* Ta4MnSi3 (I4/mcm), (213) surface: r2SCAN surface energy σ 2.41 J m-2